First-principles data

AlRu (space group Pm-3m), hafnium atoms randomly occupying aluminum lattice sites, 2.8 defects per 100 lattice sites, i.e. 6% of the Al sublattice, static lattice, directionally averaged by PBEsol + Kubo-Greenwood → residual electrical resistivity 11.0 uOhm cm, concentration-normalised residual resistivity of the defects 3.9 μΩ cm per % of sites
Cu_Si substitution at the CSL Σ5 (210)[001] symmetric tilt boundary in CaF2-structured NiSi2, Si substitutional site, 2.4 Å off the boundary plane, 1 solute/1.30 nm² by DFT-r2SCAN (remark: not checked against measurements) → segregation energy from substitutional solution in the NiSi2 bulk (negative when the solute is bound) 0.07 eV
a 6-atom Zn cluster on bare TiC(100), lowest form found, unreacted with the surface by DFT-PBEsol (remark: the same calculation in r2SCAN+rVV10 missed its lab check; a larger cell may hold a lower, longer shape) → energy released per atom when isolated adatoms aggregate into the cluster (positive if exothermic) 0.87 eV, E_detach (one atom to an isolated adatom) 0.97 eV, energy per metal atom referenced to the bulk phase of the metal 0.33 eV, mean adsorption energy per atom relative to free atoms (positive = exothermic) 1.26 eV, fragmentation energy into adsorbed clusters of 4 and 2 atoms 0.93 eV, fragmentation energy into adsorbed clusters of 3 and 3 atoms 1.10 eV
hydroxylated monoclinic HfO2(-111) with 2.3 terminal OH, 2.3 bridging OH and 2.3 H2O per nm², reaction O-H* + Ta(NMe2)5 → O-Ta(NMe2)4* + HNMe2 (first ligand exchange), 1.31 nm² supercell by ωB97M-V//r2SCAN+rVV10 (remark: r2SCAN+rVV10 missed its lab check on barriers) → barrier height referenced to the adsorbed state 0.11 eV, energy of the transition state above the separated reactants -0.91 eV, backward barrier from the adsorbed products 0.57 eV
isolated Pt adatom on Rh(111) under 1.5% biaxial tensile strain by r2SCAN+rVV10 (remark: this method missed its lab check on metal adatoms; the slab's magnetism may be an artefact) → adatom adsorption energy, E_ads = E(slab+atom) − E(slab) − E(atom) -4.956 eV
Ir(100) with adsorbed CH2C(O)CHC(CH)O by optB88-vdW//rev-vdW-DF2 (remark: the same calculation in rev-vdW-DF2 missed its lab check) → energy of formation from CH4(g), H2O(g) and H2(g) 4.42 eV
hydroxylated α-Al2O3 (0001) with a bridging OH density of 15.3 nm⁻², reaction O-H* + AlMeCl2 → O-AlCl2* + CH4 (first ligand exchange), cell area 1.37 nm² by HSE06-D3(BJ)//r2SCAN+rVV10 → calculated energy gap of the unreacted thin slab including surface states 5.65 eV, highest occupied level of the slab relative to the vacuum level before the reaction -6.33 eV, vacuum-referenced LUMO level of the slab prior to the reaction -0.68 eV, calculated energy gap of the thin slab including surface states at the reaction's saddle point 5.69 eV, calculated band gap of the thin slab after the reaction step (surface states included, any gas-phase product removed) 5.91 eV, E_HOMO (slab, vs. vacuum, after reaction, any gas product removed) -7.53 eV
In-Ga-Zn oxide (amorphous, 3:2:1 metal atomic ratio), Ga atom (bonded to 4 O at 1.83 to 1.87 Å), melt-quench model no. 6, without defects by DFT-r2SCAN (remark: such values missed their lab check; a learned potential made the glass) → ⁷¹Ga NMR quadrupolar coupling parameter C_Q -12.5 MHz, electric-field-gradient (EFG) asymmetry η 0.48
α-cristobalite SiO2(101) with 4.9 single silanols per nm², Si atom (in C10H28GeO2SbSi2; bonded to 3 C and Sb; one of 2 alike) of the adsorbed product of the step O-Ge(OEt)3* + Sb(SiMe3)3 → O-Ge(OEt)2(Sb(SiMe3)2)* + SiMe3(OEt) (earlier: Ge(OEt)4 binds at O-H and loses OEt as EtOH), coverage 0.61 per nm² by PBEsol ΔSCF on r2SCAN+rVV10 geometries (remark: not checked against measurements; the product may have lower forms; less sure, as electrons probably drifted into a level that the hole pulls down) → core-level Si 2p3/2 binding-energy shift (relative to Si bonded to 3 C and Sb in gaseous Sb(SiMe3)3) 0.49 eV
free-standing (001) slab of monoclinic (P21/c) ZrO2 with 6 cation layers, 2×1 supercell, non-passivated, 1 Ca_Zr and 1 V_O in each 54 Å² cell, dopants placed in the outermost cation layer by r2SCAN+rVV10 (remark: not checked against measurements) → mean Ca ECoN 4.0, average nearest-neighbor bond length of Ca 2.290 Å, average atoms-in-molecules (AIM) charge on calcium 1.60 e, min. V_O–Ca spacing 2.33 Å, change in bond vectors far from the dopant atoms (mean) 0.04 Å
CuCl2 (bulk) (space group C2/m), etch reaction CuCl2(s) + PEt3(g) → CuCl2(PEt3)(g) by RPBE//r2SCAN+rVV10 (remark: only r2SCAN+rVV10 has a lab check's verdict) → overall reaction energy, normalized per atom removed -0.88 eV
H-precovered InN(000-1), reaction Ga(CH3)3(g) + H* → Ga(CH3)2* + CH4(g) (exchange with a surface group; the molecule's C atom bonds to the surface group's H atom, and the rest of the molecule stays on the surface) at a surface N atom, H adatoms at 0.75 per surface atom, 1.30 nm² cell by RPBE//r2SCAN+rVV10 (remark: not checked against measurements) → adsorption energy before reaction, E(adsorbed) − E(separated) -0.50 eV, net reaction energy including product desorption, from separated reactants to separated products -0.17 eV, reaction energy ΔE, separated reactants → adsorbed products (before desorption) -0.08 eV, desorption energy of the volatile product -0.10 eV
gas-phase dissociative electron attachment e⁻ + Nb(SiMe3)Cl4 → NbCl4⁻ + SiMe3 by ωB97M-V//ωB97X-D3(BJ) (remark: not checked against measurements) → Eth (thermochemical, 0 K) -1.07 eV
reaction Zr(CH3O)(MeCp)2* → Zr(MeCp)2* + CH3O* on Al-terminated D023-ZrAl3(110) by harmonic transition-state theory on optB88-vdW//rev-vdW-DF2 (remark: the same calculation in rev-vdW-DF2 missed its lab check on barriers; the barrier may be far too high, as the path may not begin at the reactant's lowest pose) → log10 of the rate constant of the forward reaction in s⁻¹ at 200 °C 0.0, log10 of the rate constant of the forward reaction in s⁻¹ at 300 °C 2.4, log10 of the rate constant of the forward reaction in s⁻¹ at 400 °C 4.1, base-10 logarithm of the per-site reverse rate constant in s⁻¹ at 300 °C and unit coverages 3.4
Si_Ga defect in a free-standing GaTe monolayer by DFT-HSE06 (remark: a lower bound, as the guest's own compounds aren't counted; not checked against measurements) → neutral-state formation energy, Ga-rich, relative to Si in the cubic diamond structure (Fd-3m) 2.05 eV, neutral-state formation energy, Te-rich, relative to Si in the cubic diamond structure (Fd-3m) 1.11 eV
ordered AlSb0.75As0.25 (space group P-43m), Ta substituting for Al, chemically ordered alloy by DFT-HSE06 → shortest Ta–As separation, defect charge +1 2.54 Å, Ta off-site displacement, q = +1 0.10 Å, shortest Ta–As separation, defect charge 0 2.57 Å, Ta off-site displacement, q = 0 0.10 Å